TaBa2S2Se2 [I4/mmm, no. 139], (100) slab, 4.8 Å film by PBEsol → work function 2.97 eV
Al2Ga2Mn3 [C2/m, no. 12], (100) slab, 8.1 Å film by r²SCAN → work function 4.58 eV